First-principles data

An Au_i center in sellaite (magnesium difluoride) was studied in DD-RSH-CAM (remark: the guest may have taken a host atom's site), where its minimum Au–F interatomic distance in charge state +3 equals 1.86 Å, its minimum Au–F interatomic distance in charge state +2 equals 1.98 Å and its minimum Au–F interatomic distance in charge state +1 equals 2.16 Å.